Computed values

CaIn intermetallic [Pm-3m] / r²SCAN / 1D u_rms(Ca) at 0 K 0.056 Å / 1D u_rms(In) at 0 K 0.049 Å
mercury tungsten oxide (Hg2WO4) [C2/c] / r2SCAN+rVV10 / 1D u_rms(Hg) at 0 K 0.038 Å / 1D u_rms(W) at 0 K 0.030 Å / 1D u_rms(O) at 0 K 0.060 Å